{"formula": "GaN (10-10) surface, otherwise clean", "case": "reaction GaCl2* → GaCl* + Cl* (decomposition of an adsorbed fragment; the group's Cl moves to a surface N atom that is two bonds from its site, and its Ga atom bonds to a surface Ga atom that is three or more bonds from its site) at two bonded surface atoms (Ga-H and N-GaCl2), in-plane supercell area 1.32 nm²", "xc": "r²SCAN+rVV10", "remark": "the surface rearranged as it relaxed", "Bader charge on the reacting N atom in the transition state [e]": -1.18, "Bader charge on the reacting Cl atom in the transition state [e]": -0.25}
{"formula": "(0001) face of beta-Si₃N₄ bearing 6.0 fluorine atoms and 6.0 NH groups per square nanometer", "case": "etch step (*N)2SiF2 + HCl(g) → (*N)SiClF2 + *NH (HCl breaking the Si-N back bond; once the site has reacted with 1 HF; the site also has a dative bond to *NH2), A_cell = 1.50 nm²", "xc": "r²SCAN+rVV10", "remark": "charges from the smooth valence density", "Bader charge on the reacting N in the TS [e]": -2.14, "Bader charge on the reacting Si in the TS [e]": 3.16, "Bader charge on the reacting Cl in the TS [e]": -0.50, "Bader charge on the reacting H in the TS [e]": 0.39}